Within DFT-PBEsol, the band of the O-H stretch of OH bonded to Si (one mode per cell) at the reacting site before the step O-SiMe3* + WF6 → O-WF5* + SiMe3F (earlier: SiMe3(NMe2) binds at O-H and loses NMe2 as HNMe2) on (101)-oriented alpha-cristobalite SiO2 with 4.9 Q3 Si-OH surface sites per nm² (1.6 nm² cell) is found to have a mean bond distance of the stretching bonds of 0.975 Å.